According to GGA-PBEsol, BiInLu2O6 (space group R3, rhombohedral) has a hole mass (harmonic mean over directions) of 2.722 m_e, a shear modulus (Hill average) of 55.05 GPa, a Young's modulus (Hill average) of 146.7 GPa, an elastic constant C11 of 249.3 GPa and an elastic constant C12 of 137.7 GPa.
According to r²SCAN, AlB4N5 (space group I-4m2, tetragonal) has a formation energy of -1.22 eV/atom.
At the TM level, rhombohedral graphite (carbon) (remark: doubtful: it includes the strain energy of another functional's geometry) shows an energy relative to the diamond structure of -39.08 meV/atom.
At the AM05 level, Au3Nb4 (space group P6/mmm, hexagonal) (at the lattice parameters of Nb4Cu3) (remark: doubtful) shows a density of states within about 0.2 eV of the Fermi level of 0.743 states/eV per atom.
According to AM05, ZnCu2Br4 (space group P-42m, tetragonal) has a bulk modulus of 25 GPa.
At the optB88-vdW level, In3MgSr2 (space group Cm, monoclinic) shows a density of states within about 0.2 eV of the Fermi level of 0.415 states/eV per atom.
At the SevenNet-0+D3(BJ) (machine-learned potential) level, La2SrSe2F4 (space group I4/mmm, tetragonal) (at the lattice parameters of SrLa2S2F4) shows a lowest optical phonon at the zone centre (negative if imaginary) of 63.72 cm⁻¹.
At the r²SCAN level, Sn2YMg (space group P4/mmm, tetragonal) (+1.5% [001]/[110] shear strain) (remark: without LO-TO splitting) shows a highest zone-center phonon of 208 cm-1.